Simulation summary

crystal & symmetry & case & functional & result \\
\hline
juangodoyite Na2CuC2O6 & P2_1/c, monoclinic & Ag dopant on a Na site, 1 in 8 & PBEsol & substitution energy E_sub 3.4 eV \\
In3Ga2P3Sb2 & Cm & (010) surface, 4.2 Å film & r²SCAN & calculated minimum vertical band gap 1.984 eV \\
GaAlSe3 & - & ultrathin sheet & PBEsol & electron affinity χ 4.1 eV \\
rhombohedral IrCo7Si8 & R3, rhombohedral & - & HSE06 & electronic DOS in a window of about ±0.4 eV centered on the Fermi energy 0.235 states/eV per atom \\